## RhSbS3 in #62
r²SCAN results
average Bader volume of Rh: 14.4 Å3
average Bader volume of Sb: 21.4 Å3
average Bader volume of S: 21.5 Å3